formula, symmetry, method, volume-normalized absorption cross section of a small nanosphere in water (400–700 nm) [μm²/μm³], volume-normalized absorption cross section of a small nanosphere in water (700–1350 nm) [μm²/μm³]
Fe₄MnTi₅, P4/mmm, r²SCAN, 6.9, 2.8
P₃Pd₇, R3̄, r²SCAN, 20, 5.6
Y2MgRh4P3, P-4m2, r²SCAN, 16, 6.3
As₂Cd₄PRb, R3̄m, r2SCAN+rVV10, 6.6, 2.2
SrMgPtZn2, Imm2, r²SCAN, 27, 3.7
Al₂Pd₉Ta, P4/mmm, r²SCAN, 11, 2.7
Sc3Pd, Immm, r²SCAN, 24, 6.7
CaGe₂Ni₄, P4₂/mnm, r²SCAN, 22, 4.4
CoIr5Ga4, P4/mmm, r²SCAN, 13, 5.0
Ag₅RhY₆, Cmmm, r²SCAN, 31, 8.0
Sc6Bi3As2Te, C2/m, r²SCAN, 11, 5.3
AlAu₂InLa, P4/nmm, r²SCAN, 22, 6.3
Rh₃TaZn₂, Cmmm, r²SCAN, 9.6, 5.0
GaLa₄Rh₃, Pmm2, r²SCAN, 15, 5.2
CaCo, R3̄m, r2SCAN+rVV10, 25, 8.1
AgCaGaSr, F4̄3m, r²SCAN, 29, 11